Simulation summary

cubic Ga in Im-3m
functional: PET-OMat-S (machine-learned potential)
energy relative to the I-43d structure: 8.04 meV/atom